Cd2SbPS6, neutral antisite Sb on the Cd sublattice in a sheet, 30-site supercell by PBEsol (remark: doubtful) => total spin moment per cell 0.495 Bohr magnetons, maximum atom-resolved spin moment 0.030 Bohr magnetons
GeSi5 (P3m1) by PET-OMAD-S (machine-learned potential) => atomic volume 20.4 A^3/atom
monoclinic As2S3 (P2_1/c, no. 14), 2D slab, 2-layer slab by SevenNet-0+D3(BJ) (machine-learned potential) => cleavage energy 0.46 J m⁻²
monoclinic SnSi5C6 (Cm, no. 8), neutral vacant C site (site 5 of 6), 24-site supercell by PBEsol => theoretical HOMO-LUMO energy gap ΔEHL 0.000 eV
monoclinic CoNiSi2 (P2_1, no. 4) by vdW-DF2 => average DOS within approximately ±0.2 eV of the Fermi level 0.400 states/eV per atom
monoclinic Ag3O4 (P2_1/c, no. 14), (010) face, slab thickness = 9.3 Å by PBE => specific surface energy 0.91 J m⁻²
W4Ge3Si5 (Amm2), Sn substituting for Ge (site 2 of 3), 1 in 6 by PBEsol => substitutional energy 1.16 eV
zinc-blende GaBi, (110) face, slab thickness = 6.8 Å by PBE+D3(BJ) (remark: doubtful: it includes the strain energy of another functional's geometry) => specific surface energy 0.52 J m⁻²
ordered BiSbTe0.5Se2.5, 2D slab by PET-OMAD-S (machine-learned potential) => mixing enthalpy ΔH_mix with respect to BiSbTe3 and BiSbSe3 in the same 2D structure 21.16 meV per atom
Co3O4 (Fd-3m), neutral Co vacancy (6-fold site), 28-atom cell, Co-rich by MS2 (remark: doubtful: it includes the strain energy of another functional's geometry) => E_form 5.46 eV
C15 ScAl2 by r²SCAN => a-axis length 7.556 angstrom [expt.: a = 7.58 Å (Cu2Mg type)]
Mg2CdZn2O5 (R3m) by PBE => a-axis length 3.320 angstrom, lattice parameter c 41.32 angstrom
monoclinic GeSi2N4 (P2_1/m, no. 11), neutral antisite Ge on the Si sublattice (site 2 of 2), 28-site supercell by HSE06@PBE => theoretical maximum bandgap in the neighbourhood of the Fermi energy 4.952 eV, theoretical HOMO-LUMO energy gap ΔEHL 4.952 eV
Al2InGa3Sb6 (C2) by SevenNet-0 (machine-learned potential) => atomic volume 24.9 A^3/atom
hcp Cu (P63/mmc), (11-20) surface, 6.4 Å film by SevenNet-l3i5 (machine-learned potential) => specific surface energy 1.58 J m⁻² [expt.: Cu (Fm-3m): mean surface energy = 1.67 J/m²]
orthorhombic ordered Hf0.5Ti0.5Ta0.5Nb0.5O4 (Cmm2, no. 35) by r²SCAN (remark: doubtful: it includes the strain energy of another functional's geometry) => energy relative to the composition-weighted average of HfNb2TiO8 and HfTa2TiO8 in their Cmm2 forms -6.574 meV per atom
triclinic ordered Ga0.2Al0.8As0.2Sb0.8 (P1, no. 1) by PBE (remark: doubtful: it relaxed to a cell whose proportions differ from the given one's by over 8%) => average electron effective mass 0.07 m_e
hexagonal KSn2AsBr2 (P-6m2, no. 187), (11-20) face, slab thickness = 8.3 Å by PBEsol => EA 3.53 eV
MoPt2-type VNi2, (100) face, slab thickness = 3.7 Å by PBEsol => work function φ 4.62 eV
β-BiI, S substituting for I (site 2 of 2), 1 in every 12 substituted by r2SCAN+D3(BJ) (remark: doubtful) => total spin moment per cell 0.000 Bohr magnetons, maximum atom-resolved spin moment 0.000 Bohr magnetons
monoclinic MoSSe (Cm, no. 8) by r2SCAN+D3(BJ) => average electron effective mass 0.71 m_e
tetragonal ordered Hf0.5Zr0.5GeS (P4mm, no. 99) by PET-MAD-S 1.6 (machine-learned potential) => bulk modulus B 123 GPa
Co2NiSi6 (P-3m1), (11-20) surface, 5.7 Å film by PBE => work function φ 4.82 eV
tetragonal LaOH (P4/nmm, no. 129) by r2SCAN+rVV10 (remark: doubtful: it includes the strain energy of another functional's geometry) => ΔEf -2.48 eV atom⁻¹